DFT results

Task: estimate the ωB97M-V//ωB97X-D3(BJ) result for the gas-phase dissociation RhOF2⁻ → RhOF + F⁻ (remark: not checked against measurements).
Answer: dissociation energy (T = 0 K) 3.10 eV

Task: estimate the PBEsol + transition-state theory with r²SCAN vibrations result for the Mo vacancy on Al/Mo-terminated A15 Mo3Al(100) (ideal cut, lowest-energy termination) (remark: the same calculation in r2SCAN missed its lab check on pure metals' adatoms; a lower path may exist; this ideal face wouldn't be stable in equilibrium).
Answer: log10 of the defect diffusion coefficient in cm²/s at 300 °C along the slower of two orthogonal surface directions -27.4, log₁₀(δD_s in cm³/s) at 100 °C (slower of two orthogonal surface directions, stoichiometric crystal) -63.7, log₁₀(δD_s in cm³/s) at 300 °C (slower of two orthogonal surface directions, stoichiometric crystal) -44.7 and log₁₀(δD_s in cm³/s) at 400 °C (slower of two orthogonal surface directions, stoichiometric crystal) -39.4